crystal  system  theory  mean nearest-neighbor separation [Å]  vertical distance between the film's topmost and bottommost nuclei [Å]  shortest interatomic contact [Å]
S-phase MgCuAl2(001) surface  film thickness 14.2 Å  DFT-PBEsol  2.526  13.38  2.460